DFT results

## amorphous SiO2 with 4.1 OH per nm², carrying the product of Ru(chd)(CO)3 → Ru(chd)(CO)2* + CO, H2 adsorbed, 1.45 nm² of surface per supercell
optB88-vdW//r²SCAN+rVV10 results
remark: not checked against measurements; one patch of a glass that a learned potential made; the precursor's own reaction is doubtful; the slab has a lower form
molecular adsorption energy (negative if bound): -0.04 eV

## amorphous Al2O3 with 7.2 OH per nm², HfCl4 adsorbed on a full inhibitor layer of bis(dimethylamino)dimethylsilane (bound by SiMe2(NMe2)2 + H* → SiC4H12N* + C2H7N; 1.8 per nm²), less one molecule per cell,, 1.11 nm² cell
ωB97M-V//r²SCAN+rVV10 results
remark: not checked against measurements; includes a rearrangement of the surface; one patch of a glass that a learned potential made; the slab has a lower form
molecular adsorption energy (negative if bound): -2.90 eV

## a-HfO₂ slab with 6.7 surface OH per nm², bis(ethylcyclopentadienyl)ruthenium adsorbed on a full inhibitor layer of ethanol (bound by EtOH + OH* → C2H5O* + H2O; 5.9 per nm²), 1.19 nm² of surface per supercell
ωB97M-V//r²SCAN+rVV10 results
remark: not checked against measurements; one patch of a glass that a learned potential made
molecular adsorption energy (negative if bound): -0.92 eV

## clean tungsten (110) surface, bis(cyclopentadienyl)dimethylhafnium adsorbed on a full inhibitor layer of aniline (bound by aniline → C6H6N* + ½ H2; 2.0 per nm²), 1.48 nm² of surface per supercell
r²SCAN+rVV10 results
remark: not checked against measurements
molecular adsorption energy (negative if bound): -1.00 eV